| Formula | Space group | System | Method | Result |
|---|---|---|---|---|
| Mo$_3$TiS$_6$Se$_2$ | - | 2D sheet, under an in-plane biaxial strain of +1% | PBE | E(ε) − E(0) 2.141 meV/atom; average in-plane stress (tensile positive) 1.255 N/m |
| W$_2$CdMgO$_8$ | No. 3 | under uniaxial strain of +3.6% in the [001] direction | PBE | E(ε) − E(0) 8.157 meV/atom; uniaxial stress (tension positive) 6.158 GPa |
| CdMg4O5 | I-4m2 | +1.6% biaxial strain in the (001) plane, other dimensions held | PET-OMat-S (machine-learned potential) | E(ε) − E(0) 4.664 meV/atom; average in-plane normal stress (+ tensile, − compressive) 3.442 GPa |
| W$_2$Ta$_2$Se$_5$Te$_3$ | No. 156 | under biaxial strain of +4.5% in the (0001) plane, other dimensions fixed | rev-vdW-DF2 | E(ε) − E(0) 49.47 meV/atom; average in-plane normal stress (+ tensile, − compressive) 7.080 GPa |